Q: What does r2SCAN+rVV10 give for amorphous Si81B19 oxide (remark: a learned potential made the glass; the cells have voids)?
A: The electronic dielectric constant is 2.11 and the static dielectric constant is 3.60.

Q: What does r2SCAN+rVV10 give for amorphous germanium-antimony-selenium (17 at.% Ge, 35 at.% Sb and 48 at.% Se) (remark: a learned potential made the glass)?
A: The electronic dielectric constant is 12.7 and the static dielectric constant is 27.3.

Task: estimate the r2SCAN+rVV10 result for amorphous Al34.1Si9.6O28.1N28.1 (remark: a learned potential made the glass).
Answer: electronic dielectric constant 3.54 and static dielectric constant 9.35

Q: What does r2SCAN+rVV10 give for amorphous Hf63La37 oxide (remark: a learned potential made the glass)?
A: The electronic dielectric constant is 4.27 and the static dielectric constant is 23.0.

Q: What does r2SCAN+rVV10 give for amorphous Zr28.2Ta3La2O66.8 (remark: a learned potential made the glass)?
A: The electronic dielectric constant is 4.66 and the static dielectric constant is 25.0.

Task: estimate the r2SCAN+rVV10 result for amorphous Hf53Mg47 oxide (remark: a learned potential made the glass).
Answer: electronic dielectric constant 3.80 and static dielectric constant 18.2

Q: What does r2SCAN+rVV10 give for amorphous Sn52Ga28In20 oxide (remark: a learned potential made the glass)?
A: The electronic dielectric constant is 4.18 and the static dielectric constant is 13.7.

Task: estimate the r2SCAN+rVV10 result for amorphous Ge17Se74Te9 (remark: a learned potential made the glass).
Answer: electronic dielectric constant 7.88 and static dielectric constant 12.6

Q: What does r2SCAN+rVV10 give for amorphous B19.4Ti9.5Al9.1O61.9 (remark: a learned potential made the glass)?
A: The electronic dielectric constant is 3.06 and the static dielectric constant is 7.88.

Task: estimate the r2SCAN+rVV10 result for amorphous Sn24.7Si8.7O66.7 (remark: a learned potential made the glass).
Answer: electronic dielectric constant 3.65 and static dielectric constant 11.9

Q: What does r2SCAN+rVV10 give for amorphous Zn26.5Ge12.8In3.4O57.3 (remark: a learned potential made the glass)?
A: The electronic dielectric constant is 3.75 and the static dielectric constant is 11.9.

Task: estimate the r2SCAN+rVV10 result for amorphous La10.9Zr10.9Y7.1Ta6.3O64.7 (remark: a learned potential made the glass).
Answer: electronic dielectric constant 4.30 and static dielectric constant 23.5

Task: estimate the r2SCAN+rVV10 result for amorphous Al52Hf24Zr16Ti8 oxide (remark: a learned potential made the glass).
Answer: electronic dielectric constant 3.73 and static dielectric constant 14.3

Q: What does r2SCAN+rVV10 give for amorphous Ti21.4Bi14.3O64.3 (remark: a learned potential made the glass)?
A: The electronic dielectric constant is 5.54 and the static dielectric constant is 34.7.

Q: What does r2SCAN+rVV10 give for amorphous La25.4Hf15.6O38.3N20.6 (remark: a learned potential made the glass)?
A: The electronic dielectric constant is 5.13 and the static dielectric constant is 23.7.

Task: estimate the r2SCAN+rVV10 result for amorphous Zr30.3Hf3O66.7 (remark: a learned potential made the glass).
Answer: electronic dielectric constant 4.81 and static dielectric constant 24.1